hydroxylated α-cristobalite SiO2(101) (single silanols, 4.9 OH/nm²), reaction O-GaMe2* + MeNH2 → O-GaMe(NHMe)* + CH4 (co-reactant's ligand exchange; following O-H* + GaMe3 → O-GaMe2* + CH4; the grafted Ga is bonded to one O and one OH of the surface), simulation box cross-sectional area: 1.63 nm2 | HSE06-D3(BJ)//r²SCAN+rVV10 | computed gap between the highest occupied and lowest unoccupied levels of the unreacted thin slab (surface states included) 6.05 eV | ε_HOMO of the starting slab relative to the vacuum level -7.37 eV | vacuum-referenced LUMO level of the slab prior to the reaction -1.32 eV | computed thin-slab band gap including surface states at the transition state 6.08 eV | computed thin-slab band gap including surface states after the reaction and removal of any gaseous product 5.49 eV | vacuum-referenced highest occupied level of the reacted slab once any volatile product has desorbed -6.62 eV
Si(110), with one H on each top Si atom, etch step (*Si)Si(OH)3 + H2O(g) + H2O(g) → *SiH + H2O(g) + Si(OH)4(g) (H2O breaking the last Si-Si back bond, with a second H2O as the proton's relay; once the site has reacted with 2 H2O), 1.25 nm² cell | HSE06-D3(BJ)//r²SCAN+rVV10 (remark: its k-points omit Γ, so the gap may be too wide) | computed gap between the highest occupied and lowest unoccupied levels of the thin slab before reaction, including surface states 2.50 eV | position of the slab's highest filled level prior to reaction, with the vacuum level set to zero -5.47 eV | E_LUMO − E_vac of the slab before reaction -2.96 eV